DFT results

Task: estimate the r²SCAN result for Sr2NiCuSb2 (space group P-6m2).
Answer: crystallographic density D_x 5.816 g/cc, average nearest-neighbor distance 2.831 Å, cell parameter a 4.404 Å, c-axis length 9.197 Å and average distance from the Sb site to its 3 nearest neighbors 2.543 Å

Task: estimate the EAM (force field) result for Mo3CuAl2 (space group #10).
Answer: min. optical phonon freq. at Γ (imag. as negative) -27.67 cm-1